{"formula": "amorphous InGaZnO4 (cooled at 3 K/ps)", "case": "Ga atom (with a share of the trapped electrons; neighbours O at 1.86, 1.89 and 1.92 Å; nearest metal Zn at 2.69 Å; 1.62 Å from the defect) at an O vacancy (charge 0; the missing O was bonded to 1 Ga and 3 Zn; nearest metals Ga at 1.6 Å, Zn at 1.8 Å, Zn at 1.8 Å, Zn at 3.1 Å and Ga at 3.4 Å)", "xc": "LAK ΔSCF on r2SCAN geometries", "remark": "not checked against measurements; a learned potential made the glass", "core-electron binding energy shift ΔCEBE of Ga 2p from the Ga mean in the defect-free film [eV]": -0.53}
{"formula": "amorphous Ga2O3", "case": "Ga atom (with a share of the trapped electrons; neighbours O at 1.84, 1.90 and 1.96 Å; nearest metal Ga at 2.46 Å; 4.71 Å from the defect) at an O vacancy holding one H (charge -1; as H on metal; the missing O was bonded to 3 Ga; nearest metals Ga at 1.7 Å, Ga at 1.8 Å, Ga at 2.5 Å, Ga at 3.0 Å and Ga at 3.7 Å)", "xc": "r2SCAN ΔSCF", "remark": "not checked against measurements; a learned potential made the glass; metals trap two of the electrons, and in HSE06 such forms are almost never as stable as charge +1; without the cell's charged background, about 0.2 eV higher per unit of positive charge", "core-electron binding energy shift ΔCEBE of Ga 2p from the Ga mean in the defect-free film [eV]": -0.43}